First-principles data

HSE06, on the structure from r²SCAN+U, of the electrons alone, at long wavelengths run on monoclinic Ca4FeAl5Si6O24(OH)2 (Pm) finished: birefringence = 0.008, refractive index = 1.714